First-principles data

Formula, Space group, System, Theory, Remark, Result, experimental value
Rh, Fm-3m, "(775) surface, unreconstructed, vicinal to (111)", r2SCAN+rVV10 on rescaled PBEsol geometries, "not checked against measurements; run without spin, though a magnetic state lies lower", work function 5.04 eV, "Rh (fcc, Fm-3m): work function = 4.8 eV (photoelectric)"
β-Ga2O3, C2/m, "interstitial H, charge +1, Cs symmetry, local vibrational mode: the 2nd highest of 3, a bend or wag of H across its bond to O", PBEsol at r2SCAN's lattice, -, harmonic wavenumber 1425 cm-1, -
a free-standing (101) film of 8 cation layers cut from polar orthorhombic (Pca21) Hf0.5Zr0.5O2, -, "polar axis c, Hf and Zr in alternate planes, with 4 H2O taken up on each face per 37 Å² cell", LDA on r2SCAN+rVV10 geometries, not checked against measurements; includes the effect of the field from its faces' net charge; it may have no barrier to the lower form; only metastable, "excess energy per surface area (mean of both faces, relative to the crystal and free H2O at 0 K) -0.832 J/m²; energy relative to the bulk monoclinic (P21/c) phase and free H2O at 0 K -195.6 meV per cation", -
Si(110) topped by SiO₂ and then HfO₂, -, "Si dangling bond (backed by three Si, a centre of the Pb family) near the interface, 0.9 Å into the Si from interface 1, the upper (110) face of Si against SiO2, total charge 0, reaction: Si• + H2 → Si-H + H", DFT (r2SCAN), "one path at one site in one model; the released atom ends up bonded, not free; only H's modes are counted; the same calculation in HSE06 missed its lab check", zero-point correction to the forward barrier (with hydrogen) -0.150 eV; zero-point correction to the forward barrier (with deuterium) -0.106 eV; zero-point correction to the reverse barrier (with hydrogen) -0.180 eV; zero-point correction to the reverse barrier (with deuterium) -0.127 eV; zero-point correction to the reaction energy (with hydrogen) 0.030 eV; zero-point correction to the reaction energy (with deuterium) 0.021 eV, -
gas-phase reaction BiH2(NHMe) → BiH + MeNH2, -, -, transition-state theory on r2SCAN-D4//PBE0-D3(BJ), not checked against measurements; the products need a change of spin, log10 of the high-pressure rate constant in s⁻¹ (200 °C) -2.0; log10 of the high-pressure rate constant in s⁻¹ (300 °C) 0.7; log10 of the high-pressure rate constant in s⁻¹ (400 °C) 2.6, -
"amorphous mixed oxide of indium, gallium and zinc in the atomic proportions 10:1:1", -, "O atom (bonded to 4 In at 2.11 to 2.30 Å) (the higher in coupling of 2 such), defect-free, quenched sample 3", LAK on r2SCAN geometries, such values missed their lab check; a learned potential made the glass, quadrupole coupling C_Q of ¹⁷O 2.11 MHz, -
single Sn-for-Al substitution in the terminating Al plane of RuAl(100), -, -, RPBE on rescaled rev-vdW-DF2 geometries, the same calculation in rev-vdW-DF2 missed its lab check on pure metals, "substitution energy (Sn taken from solid α-Sn, Al returned to solid Al) 0.50 eV; segregation energy (from the like site 5.8 Å deep, negative if this site is favored) -0.93 eV", -
clean α-Al₂O₃(0001), -, "surface Al atom (bonded to 3 O, and to F of the adsorbate; 0.3 Å above the adsorbate-free surface's top heavy atom) beside intact adsorbed XeF2, coverage 0.73 per nm²", HSE06 ΔSCF on r2SCAN+rVV10 geometries, "its lab check passed, but had no case like this; at best metastable, as a reacted form is lower", core-level Al 2p3/2 binding-energy shift (relative to the substrate's own line) -0.09 eV, -
MnP-type nickel monosilicide, -, "diffusion of the P_Si-v_Si complex, path: the lowest for long-range travel", RPBE, not checked against measurements, migration barrier 1.37 eV, -
clean Ge(001)-2×1, -, "reaction SiHCl3(g) → SiCl3* + H* (dissociative adsorption) at neighbouring atoms of two dimers in one row (bare Ge and bare Ge), 2.56 nm² cell", rev-vdW-DF2//r2SCAN+rVV10, not checked against measurements, adsorption energy before reaction (negative if bound) -0.38 eV; reaction energy (from the separated reactants to the product) -1.24 eV, -
pseudomorphic V on Pd(111), -, 3 monolayers, r2SCAN+rVV10, the slab's magnetism may be an artefact, work function 4.27 eV; shortest distance from the first layer to substrate Pd 2.60 Å; Bader charge per atom of the first layer 0.39 e; magnitude of the top layer's Hirshfeld spin moment per atom 1.43 μB; top layer's d-band centre relative to the Fermi level 0.70 eV, -
H-covered 2×2 In₀.₅Ga₀.₅P(001) surface, -, "reaction Zn(CH3)2(g) + H* → ZnCH3* + CH4(g) (exchange with a surface group; the molecule's C atom bonds to the surface group's H atom, and the rest of the molecule stays on the surface) at a surface P atom, one H on each dimer, 1.28 nm² cell", r2SCAN+rVV10, one random arrangement of the alloy, zero-point correction to the activation barrier (from the adsorbed state) -0.08 eV; zero-point correction to the transition-state energy (relative to the separated reactants) -0.05 eV; zero-point correction to the adsorption energy before reaction 0.03 eV; zero-point correction to the reaction energy (from the separated reactants to the separated products) 0.06 eV, -
"OH-terminated m-HfO₂(1̄11) (terminal OH: 2.3 nm⁻², bridging OH: 2.3 nm⁻²)", -, "Cl atom (in Cl3Zr; bonded to Zr, and to Hf of the surface; Cl-Zr 2.53 Å, Cl-surface Hf 2.69 Å) of the adsorbed product of the step O-H* + ZrCl4 → O-ZrCl3* + HCl, coverage 0.76 per nm²", PBEsol ΔSCF on r2SCAN+rVV10 geometries, "its lab check passed, but had no case like this; the product may have lower forms", "core-level Cl 2p3/2 binding energy (from the vacuum level of the adsorbate-free surface, calibrated to one measured line) 203.87 eV", -
low-density amorphous InGaZnO₄ (4.75 g/cm³), -, "O atom (bonded to 2 In and 1 Zn at 1.91 to 2.10 Å), defect-free, quenched sample 7", DFT (r2SCAN), such values missed their lab check; a learned potential made the glass, quadrupole coupling C_Q of ¹⁷O 4.74 MHz; field-gradient asymmetry η 0.27, -
nitrogen segregated at the Mo(001)∥TiN(001) coincidence interface, -, "one solute atom per 0.79 nm², matched at 8:9 surface cells, rotated by 45°, TiN strained by -0.7% and -0.7%", DFT (PBEsol), "not checked against measurements; an idealized interface, with no sites tried inside the TiN", segregation energy from an interstitial site in bulk Mo (negative if bound) (most stable site) -1.87 eV, -
dissociation equilibrium [Hg(H₂O)₆]²⁺ ⇄ H⁺ + [Hg(OH)(H₂O)₂]⁺ + 3 H₂O in aqueous medium, -, -, DLPNO-CCSD(T)/CBS//B3LYP-D4 plus ωB97M-V/SMD solvation with no outer waters and a literature proton hydration energy, the same calculation in ωB97M-V/SMD missed its lab check; the method's mean absolute error on like measurements is 4.4 log units, pKa at 25 °C -4.7, -